DFT results

HSE06 predicts that a substitutional Re impurity in Si (charge 0, spin 1/2, about D2d symmetry, nucleus: Si with 3 Si at 2.36 to 2.37 Å and 1 Re at 2.37 Å, 2.37 Å from the atom with the most spin, mean of 4 alike) (remark: a mean over unlike nuclei or directions; the isotropic part lacks core polarization) has a principal ²⁹Si hyperfine value (smallest in size) of 34.9 MHz, a principal ²⁹Si hyperfine value (middle in size) of 35.6 MHz and a principal ²⁹Si hyperfine value (largest in size) of 39.1 MHz.